First-principles data

Q: What does r2SCAN on HSE06 geometries give for Cr on Al's site in wurtzite AlN in P63mc (charge +1, spin 1, about C3v symmetry, nucleus: N with 1 Cr at 1.89 Å and 3 Al at 1.93 Å, 1.89 Å from the atom with the most spin) (remark: in a test radical the isotropic part was over 25% off the all-electron value)?
A: The ¹⁴N isotropic hyperfine coupling constant is -2.23 MHz and the ¹⁴N anisotropic hyperfine constant b (A∥ = a + 2b) is -0.99 MHz.

Q: What does PBEsol on HSE06 geometries give for the H_{i}–C_{B} pair in cubic BN in No. 216 (charge -1, spin 1/2, about Cs symmetry, nucleus: N with 3 B at 1.48 to 1.49 Å, 1.96 Å from the atom with the most spin) (remark: this charge is never the stable one)?
A: The ¹⁴N isotropic hyperfine coupling constant is 67.2 MHz, the ¹⁴N anisotropic hyperfine constant b (A∥ = a + 2b) is 12.8 MHz, the ¹⁴N NQCC is -1.26 MHz and the Voronoi spin population of the atom is 0.230 electrons.